{"formula": "TaPdPtCu", "sg": "I-4m2, tetragonal", "xc": "r2SCAN meta-GGA", "atomic volume [Å^3/atom]": 15}
{"formula": "RuMo2Se4", "sg": "P1, triclinic", "experimental value": "RuMo2Se4 (Chevrel phase, R-3): band gap = 1.3 eV", "xc": "HSE06 hybrid DFT", "calculated bandgap [eV]": 1.1}
{"formula": "CaMg14Co", "sg": "Pm, monoclinic", "xc": "r2SCAN meta-GGA", "magnitude of the Co quadrupole coupling constant [MHz]": 26.6, "frequency of the uppermost Co NQR line [MHz]": 5.22}
{"formula": "Lu2CuO4", "sg": "I4/mmm, tetragonal", "xc": "r2SCAN+U", "n(Lu 5d) per atom summed over filled states": 1.2, "DOS-weighted average of E − E_VBM over occupied Lu 5d states [eV]": -3.14, "n(Lu 4f) per atom summed over filled states": 14, "DOS-weighted average of E − E_VBM over occupied Lu 4f states [eV]": -2.30, "n(Cu 3d) per atom summed over filled states": 9.2, "DOS-weighted average of E − E_VBM over occupied Cu 3d states [eV]": -3.99}
{"formula": "Bi2CuO4 (bismuth cuprate)", "sg": "I4cm, tetragonal", "xc": "r2SCAN shifted to the HSE06 gap", "refractive index for 589 nm light polarised normal to the c axis": 2.51, "refractive index at 589 nm for light polarized along c": 2.27}
{"formula": "Li2NpO4", "sg": "Pnma, orthorhombic", "experimental value": "Li2NpO4 (phase not stated): formation enthalpy = -1828.2 kJ/mol (298.15 K)", "xc": "r2SCAN meta-GGA", "ΔH_f [eV atom⁻¹]": -2.8}
{"formula": "Ni(UO2)2(PO4)2·12H2O", "sg": "P-1, triclinic", "xc": "HSE06 hybrid DFT", "calculated smallest direct gap [eV]": 4.23, "calculated energy gap including spin-orbit interaction [eV]": 4.08}
{"formula": "Sr2Ag4ZnGa3", "sg": "P-4m2", "xc": "r2SCAN meta-GGA", "volume-normalized absorption cross section of a small nanosphere in water (400–700 nm) [μm²/μm³]": 29, "volume-normalized absorption cross section of a small nanosphere in water (700–1350 nm) [μm²/μm³]": 3.8}
{"formula": "MgMnO(AsO4)", "sg": "P212121", "xc": "r2SCAN+U", "effective electron mass in the a direction [m_0]": 0.93, "electron m* (∥ b) [m_0]": 1.3, "m_e* along c [m_0]": 1.4}
{"formula": "K3TlF4", "sg": "Amm2, orthorhombic", "xc": "r2SCAN meta-GGA", "n(K 3p) per atom summed over filled states": 6.0, "DOS-weighted average of E − E_VBM over occupied K 3p states [eV]": -12.50, "n(Tl 6s) per atom summed over filled states": 1.8, "DOS-weighted average of E − E_VBM over occupied Tl 6s states [eV]": -3.39, "n(Tl 6p) per atom summed over filled states": 0.5, "DOS-weighted average of E − E_VBM over occupied Tl 6p states [eV]": -3.37}
{"formula": "Hf2IrGe2", "sg": "C2/m, monoclinic", "xc": "r2SCAN meta-GGA", "Hf 5d projected DOS at the Fermi level (states/eV per Hf atom)": 0.66, "Ir 5d projected DOS at the Fermi level (states/eV per Ir atom)": 0.42, "Ge 4s projected DOS at the Fermi level (states/eV per Ge atom)": 0.014, "Ge 4p projected DOS at the Fermi level (states/eV per Ge atom)": 0.15}
{"formula": "CuAuSb3", "sg": "P-6c2, hexagonal", "xc": "r2SCAN meta-GGA", "EFG tensor eigenvalue V_zz for Cu [×10²¹ V/m²]": -0.59, "η of the EFG at Cu": 0.00, "magnitude of the Cu quadrupole coupling constant [MHz]": 3.13, "frequency of the uppermost Cu NQR line [MHz]": 1.57, "EFG tensor eigenvalue V_zz for Sb [×10²¹ V/m²]": -11.3, "η of the EFG at Sb": 0.07}